Within HSE, the (11-20) surface of InAl<sub>3</sub>PAs<sub>3</sub> (P3m1) (6.1 Å thick film) is found to have a theoretical lowest direct bandgap of 1.658 eV.

Within HSE, the (100) surface of LaSe<sub>2</sub> (lanthanum diselenide) (Immm) (4.3 Å thick film) is found to have a theoretical lowest direct bandgap of 2.619 eV.